compound	space group	theory	result	measured
Pd6InPb	Fm-3m, #225	DFT (r2SCAN)	density ρ 12.14 g/cc; energy above the lowest-energy combination of other phases 19 meV atom⁻¹; E_coh per atom 4.12 eV atom⁻¹; electronic density of states at the Fermi level N(EF) 0.65 per eV per atom	-
TlOs2VO8	C2	DFT (r2SCAN)	density ρ 7.35 g/cc; E_coh per atom 5.30 eV atom⁻¹	-
potassium oxide	Pnma, #62	DFT (r2SCAN)	density ρ 2.64 g/cc; energy above the lowest-energy combination of other phases 28 meV atom⁻¹; E_coh per atom 2.65 eV atom⁻¹	K2O (CaF2 type, Fm-3m): density 2.32 g/cm³; K2O (Fm-3m): cohesive energy 2.73 eV per atom (atomization enthalpy at 298 K, from measured heats, thermochemical cycle)
Sr2CuAlO4	P4/mmm, #123	DFT (r2SCAN)	density ρ 5.03 g/cc; energy above the lowest-energy combination of other phases 40 meV atom⁻¹; E_coh per atom 5.47 eV atom⁻¹	-
Cd3AsAt3	Pm, #6	r²SCAN+rVV10	density ρ 6.47 g/cc	-
CsLi2AsS4	I-42m, #121	DFT (r2SCAN)	density ρ 2.87 g/cc; energy above the lowest-energy combination of other phases 49 meV atom⁻¹; E_coh per atom 3.27 eV atom⁻¹	-
KLiMn2O5	P1, #1	DFT-PBEsol	density ρ 3.80 g/cc	-
NaLuSe2	R-3m, #166	DFT (r2SCAN)	density ρ 6.02 g/cc; energy above the lowest-energy combination of other phases -149 meV atom⁻¹	-
SrV2F12	P-4m2	r²SCAN+rVV10	density ρ 3.16 g/cc; energy above the lowest-energy combination of other phases 55 meV atom⁻¹; E_coh per atom 4.71 eV atom⁻¹	-
Ti2SnSb	P-6m2, #187	DFT (r2SCAN)	density ρ 6.28 g/cc; energy above the lowest-energy combination of other phases 97 meV atom⁻¹; E_coh per atom 4.16 eV atom⁻¹; electronic density of states at the Fermi level N(EF) 0.63 per eV per atom	-
Hg3Te2I2	Pmma, #51	r²SCAN+rVV10	density ρ 7.69 g/cc; energy above the lowest-energy combination of other phases 81 meV atom⁻¹; E_coh per atom 1.66 eV atom⁻¹; electronic density of states at the Fermi level N(EF) 0.10 per eV per atom	Hg3Te2I2 (monoclinic, C2/c): density 7.508 g/cm³ (calculated from X-ray cell)
KOsO3	Fd-3m, #227	r²SCAN+rVV10	density ρ 6.69 g/cc; energy above the lowest-energy combination of other phases 61 meV atom⁻¹; E_coh per atom 5.06 eV atom⁻¹	-
Mg3Mn2V2O8	C2/m, #12	r²SCAN+rVV10	density ρ 4.57 g/cc; energy above the lowest-energy combination of other phases 85 meV atom⁻¹; E_coh per atom 5.56 eV atom⁻¹	-
V2PoO7	F222, #22	DFT (r2SCAN)	density ρ 3.39 g/cc; energy above the lowest-energy combination of other phases 204 meV atom⁻¹; E_coh per atom 5.01 eV atom⁻¹	-
EuClF	Pnma	DFT (r2SCAN)	density ρ 5.97 g/cc; energy above the lowest-energy combination of other phases 36 meV atom⁻¹; E_coh per atom 4.92 eV atom⁻¹	-
ZrTaP2	P63/mmc, #194	DFT (r2SCAN)	density ρ 8.02 g/cc; energy above the lowest-energy combination of other phases 120 meV atom⁻¹; E_coh per atom 6.28 eV atom⁻¹; electronic density of states at the Fermi level N(EF) 0.43 per eV per atom	-